HfSc3Ir2 (Fmm2) by PBEsol => formation energy -0.72 eV per atom
As1 Rb1 Sr1 (P4/nmm) by rSCAN => formation energy -0.94 eV per atom
Cu5 Sc1 (P6/mmm) by r2SCAN => formation energy -0.14 eV per atom
Al1 Cd1 F6 (R-3) by HSE06 (remark: doubtful: it includes the strain energy of another functional's geometry) => formation energy -2.49 eV per atom
Al5 As1 In1 Sb5 (P3m1) by HSE06 => formation energy -0.31 eV per atom
BaPt2Al2 (I4/mmm) by SevenNet-0 (machine-learned potential) => formation energy -0.96 eV per atom
ordered In0.5Al0.5Se (P-1) by r2SCAN => formation energy -0.79 eV per atom
CdSiO3 (R-3) by r2SCAN+rVV10 => formation energy -2.28 eV per atom; vs measured: CdSiO3 (phase not stated): formation enthalpy = -284.5 kcal/mol (298 K)
ordered Ba0.25Sr0.75ClBr (I4mm) by TPSS (remark: doubtful: it includes the strain energy of another functional's geometry) => formation energy -2.44 eV per atom
As1 Ga2 S3 Sc1 (Cm) by PBEsol => formation energy -0.82 eV per atom
ScCuSi (P63/mmc) by HSE06 => formation energy -0.67 eV per atom
Ga1 O2 S1 Y1 (P4mm) by PBEsol => formation energy -2.40 eV per atom